## Zn2SnO4 (P4122) doped with 1.5×10^21 cm^-3 W on Zn sites (6.25% substitution), periodic supercell, dopant charge state q = 0, site next to 6 O, undoped r2SCAN cell parameters, site point group 2, SOC not included
DFT (r2SCAN) results
remark: the same calculation in HSE06 missed its lab check
rise of the absorption edge (undoped host with as many electrons in rigid bands): 1.375 eV
optical effective mass (undoped host with as many electrons in rigid bands): 0.471 m_e
unscreened plasma energy (undoped host with as many electrons in rigid bands): 2.13 eV

## F-43m CdTe host with chlorine incorporated at 3.12% of the tellurium lattice positions (4.5×10²⁰ cm⁻³), periodic dopant array, charge state q = 0, cell fixed to the undoped r2SCAN+rVV10 lattice, no SOC
HSE06 on r2SCAN geometries results
remark: this method missed its lab check; the sampled k-points may miss some valleys
rise of the absorption edge (undoped host with as many electrons in jellium): 1.110 eV
optical effective mass (undoped host with as many electrons in jellium): 0.338 m_e
unscreened plasma energy (undoped host with as many electrons in jellium): 1.36 eV

## substitutionally In-doped MgZnO2 (Pmc21, 12.5% of Mg sites, 2.6×10²¹ cm⁻³), long-range-ordered alloy, regularly spaced neutral dopants, constrained to the pristine r2SCAN cell, no SO coupling
HSE06 on r2SCAN geometries results
remark: this method missed its lab check
rise of the absorption edge (undoped host with as many electrons in rigid bands): 1.617 eV
optical effective mass (undoped host with as many electrons in rigid bands): 0.575 m_e
unscreened plasma energy (undoped host with as many electrons in rigid bands): 2.52 eV

## ZnSe (F-43m) with Cl on 6.25% of the Se sites (1.4×10²¹ cm⁻³), periodic array of neutral dopants, at the undoped r2SCAN lattice, no spin-orbit coupling
LAK on r2SCAN geometries results
remark: the same calculation in HSE06 missed its lab check
rise of the absorption edge (undoped host with as many electrons in rigid bands): 1.385 eV
optical effective mass (undoped host with as many electrons in rigid bands): 0.412 m_e
unscreened plasma energy (undoped host with as many electrons in rigid bands): 2.14 eV

## F-43m CdTe host with copper incorporated at 3.12% of the cadmium lattice positions (4.5×10²⁰ cm⁻³), periodic dopant array, charge state q = 0, cell fixed to the undoped r2SCAN+rVV10 lattice, no SOC
LAK on r2SCAN geometries results
remark: the same calculation in HSE06 missed its lab check
rise of the absorption edge (undoped host with as many holes in rigid bands): 0.250 eV
optical effective mass (undoped host with as many holes in rigid bands): 0.619 m_e
unscreened plasma energy (undoped host with as many holes in rigid bands): 1.00 eV

## F-43m InAs host with manganese incorporated at 3.12% of the indium lattice positions (5.6×10²⁰ cm⁻³), periodic dopant array, charge state q = 0, cell fixed to the undoped r2SCAN+rVV10 lattice, no SOC
TASK on r2SCAN geometries results
remark: the same calculation in HSE06 missed its lab check
rise of the absorption edge (undoped host with as many holes in rigid bands): 0.365 eV
optical effective mass (undoped host with as many holes in rigid bands): 0.460 m_e
unscreened plasma energy (undoped host with as many holes in rigid bands): 1.29 eV

## F-43m InSb host with tin incorporated at 3.12% of the indium lattice positions (4.5×10²⁰ cm⁻³), periodic dopant array, charge state q = 0, cell fixed to the undoped r2SCAN+rVV10 lattice, no SOC
LAK on r2SCAN geometries results
remark: the same calculation in HSE06 missed its lab check; the sampled k-points may miss some valleys
rise of the absorption edge (undoped host with as many electrons in jellium): 0.930 eV
optical effective mass (undoped host with as many electrons in jellium): 0.185 m_e
unscreened plasma energy (undoped host with as many electrons in jellium): 1.83 eV

## F-43m CdTe host with iodine incorporated at 3.12% of the tellurium lattice positions (4.5×10²⁰ cm⁻³), periodic dopant array, charge state q = 0, cell fixed to the undoped r2SCAN+rVV10 lattice, no SOC
LAK on r2SCAN geometries results
remark: the same calculation in HSE06 missed its lab check
rise of the absorption edge (undoped host with as many electrons in rigid bands): 1.079 eV
optical effective mass (undoped host with as many electrons in rigid bands): 0.356 m_e
unscreened plasma energy (undoped host with as many electrons in rigid bands): 1.32 eV